{"compound": "gas-phase dissociative electron attachment e⁻ + Ga(vinyl)3 → Ga(vinyl)2⁻ + C2H3", "method": "CCSD(T)//ωB97X-D3(BJ)", "remark": "not checked against measurements", "thermodynamic energy threshold E_thr at 0 K [eV]": 2.37}
{"compound": "the gas-phase ion-pair formation e⁻ + Ru(CO)3(NH3) → Ru(CO)2(NH3)⁻ + CO⁺ + e⁻", "method": "B2GP-PLYP-D3(BJ)//ωB97X-D3(BJ)", "remark": "not checked against measurements", "thermodynamic energy threshold E_thr at 0 K [eV]": 15.11}
{"compound": "gas-phase electron–BHCl₂ collision process yielding the BCl₂⁺ fragment ion, a neutral H atom and 2 free electrons", "method": "B2GP-PLYP-D3(BJ)//ωB97X-D3(BJ)", "remark": "not checked against measurements", "thermodynamic energy threshold E_thr at 0 K [eV]": 11.68}
{"compound": "gas-phase dissociative electron attachment e⁻ + ZnMe(OiPr) → Zn(OiPr)⁻ + CH3", "method": "B2GP-PLYP-D3(BJ)//ωB97X-D3(BJ)", "remark": "not checked against measurements", "thermodynamic energy threshold E_thr at 0 K [eV]": 1.47}
{"compound": "dissociative attachment process e + IrBr₄ → Br⁻ + IrBr₃ in the gas phase", "method": "CCSD(T)//ωB97X-D3(BJ)", "remark": "not checked against measurements; a ground state's spin is unsure", "thermodynamic energy threshold E_thr at 0 K [eV]": -1.51}
{"compound": "gas-phase dissociative electron attachment e⁻ + TiCpH2 → TiCpH + H⁻", "method": "B2GP-PLYP-D3(BJ)//ωB97X-D3(BJ)", "remark": "not checked against measurements", "thermodynamic energy threshold E_thr at 0 K [eV]": 1.87}
{"compound": "dissociative attachment process e + NCl₂Br → Cl⁻ + NClBr in the gas phase", "method": "CCSD(T)//ωB97X-D3(BJ)", "remark": "not checked against measurements", "thermodynamic energy threshold E_thr at 0 K [eV]": -2.00}
{"compound": "dissociative (e,2e) reaction of gas-phase LiH leading to H⁺ and atomic Li", "method": "CCSD(T)//ωB97X-D3(BJ)", "remark": "not checked against measurements", "thermodynamic energy threshold E_thr at 0 K [eV]": 16.00}